Computed values

Bi2Hf6As (P-62m)
functional: DFT-PBEsol
volume: 21.2 Å³/atom

FePd (Pm-3m)
functional: MACE-MPA-0 (machine-learned potential)
remark: not the ground state
volume: 14.4 Å³/atom

RuLiC2O6 (R-3)
functional: PBEsol+SOC
density of states within about 0.2 eV of the Fermi level: 0.416 states/eV per atom
largest spin moment on one atom: 0.743 μB
largest orbital moment on one atom, in size: 0.026 μB

Bi2AuCuTe6 (Cm)
functional: CHGNet 0.3.0 (machine-learned potential)
remark: doubtful: it relaxed to a cell whose proportions differ from the given one's by over 8%
volume: 32.6 Å³/atom

ordered Ga0.5Al0.5N (Cm), -0.75% biaxial strain in the (100) plane
functional: DFT-r2SCAN
hole mass (harmonic mean over directions): 0.646 m_e
energy relative to the unstrained cell: 1.945 meV/atom
mean in-plane stress, positive in tension: -3.622 GPa

Ti2Al3Ta2 (R-3m)
functional: OFR2
formation energy: -0.10 eV/atom

YbSe (Pm-3m)
functional: SevenNet-l3i5 (machine-learned potential)
remark: without LO-TO splitting
highest zone-center phonon frequency: 99 cm-1

In5BAs6 (Pm)
functional: TASK
onset of strong absorption (10 per μm): 1.943 eV
reflectance at 589 nm: 33.01 %
refractive index at 589 nm: 3.600
extinction coefficient at 589 nm: 0.579
refractive index at 193 nm: 1.697
extinction coefficient at 193 nm: 2.317

VO2 (C2/m), on the lattice of MnO2
functional: DFT-HSE06
largest spin moment on one atom: 0.889 μB

Pt2TaLi (P4/mmm)
functional: TM
volume: 14.2 Å³/atom

NiTiHf (Pnma)
functional: OFR2
remark: doubtful: the average over energy may be far from the value at the Fermi level itself, and can even change the other way
density of states within about 0.4 eV of the Fermi level: 0.915 states/eV per atom

Zn3Be2S5 (R3m)
functional: DFT-PBEsol
volume: 17.2 Å³/atom

L10 NiFe
functional: EAM (force field)
lowest optical phonon at the zone centre (negative if imaginary): 376.2 cm⁻¹

omega-Ti, +2.4% shear strain between [11-20] and [1-100]
functional: GFN1-xTB (tight binding)
energy relative to the unstrained cell: 1.800 meV/atom
shear stress: 1.296 GPa

ZnCoZrSc (P4mm)
functional: MACE-MPA-0 (machine-learned potential)
formation energy: -0.31 eV/atom

YAgAl (C2/m)
functional: N12
volume: 21.1 Å³/atom

Ir2FeHf3 (P4/mmm), +2.4% biaxial strain in the (001) plane, other dimensions held
functional: DFT-PBEsol
remark: doubtful
density of states within about 0.2 eV of the Fermi level: 0.670 states/eV per atom

ordered W0.5Mo0.5PSb (Cm), -2.4% biaxial strain in the (001) plane
functional: SCAN
calculated band gap: 0.00 eV

ordered Ba0.375Sr0.625TiO3 (P4/mmm), +3% biaxial strain in the (110) plane
functional: rigid-ion Morse (force field)
energy relative to the unstrained cell: 22.67 meV/atom
mean in-plane stress, positive in tension: 9.332 GPa

Cu4Al3 (I4/mmm)
functional: LDA (VWN)
density of states within about 0.2 eV of the Fermi level: 0.197 states/eV per atom

Tl2O, two-dimensional crystal
functional: DFT-PBEsol
calculated band gap: 0.75 eV

Cd5S2SeTe2 (Cm)
functional: Stillinger-Weber (force field)
lowest optical phonon at the zone centre (negative if imaginary): 63.28 cm⁻¹

Al5GaInAs7 (R3m)
functional: DFT-HSE06
elastic constant C33: 145.9 GPa
elastic constant C44: 36.97 GPa
Poisson's ratio (Hill average): 0.256
Vickers hardness (empirical estimate): 6.350 GPa
longitudinal speed of sound in a polycrystal: 5.509 km/s
transverse speed of sound in a polycrystal: 3.155 km/s

Co2Ge (Pnma), +1.6% uniaxial strain along [010]
functional: SOGGA
net magnetic moment: 0.33 μB/atom